First-principles data

We ran HSE06 (partly with r2SCAN force constants) + T-matrix and Boltzmann transport on C in an interstitial position (C_{i}) in wurtzite aluminum nitride in P63mc, hexagonal (direction-averaged, q = +2, n_def = 1e20 cm⁻³, carrier-phonon scattering not included) (remark: the same calculation in r2SCAN missed its lab check on dopants that give free carriers; the defect's scattering is probably a little low; from a small supercell, whose images affect the defect strongly; rough, as a distortion around the defect is nearly unstable) and found that its reduction of the lattice thermal conductivity at 300 K is 70 % and its added thermal resistivity at 300 K is 6.9 m K/kW.
We ran B2GP-PLYP-D3(BJ)//ωB97X-D3(BJ) on the gas-phase dissociation MoO2HCl → MoO2H + Cl (remark: not checked against measurements) and found that its bond dissociation energy at 0 K is 4.60 eV.